We ran r2SCAN with spin–orbit coupling on TaVO4 in P2/c and found that its orbital moments (spins along [1 0 0.65], V) is -0.044 μB.
When iron cobalt phosphide (Fe3CoP4) in Pm is calculated with r2SCAN with spin–orbit coupling, the orbital moments (spins along [−0.28 0 1], Co) is 0.008 μB.